Computed values

[HSE06 on r2SCAN geometries] InGaZnO4 in the amorphous state, Zn atom (bonded to 4 O; 3.65 Å from the defect) at an O vacancy (charge +2; the missing O was bonded to 1 In, 1 Ga and 1 Zn; nearest metals Zn at 2.3 Å, In at 2.6 Å, Ga at 2.7 Å, Zn at 3.2 Å and In at 3.4 Å) (remark: such values missed their lab check; a learned potential made the glass): ⁶⁷Zn quadrupole coupling C_Q (eQV_zz/h) = 16.5 MHz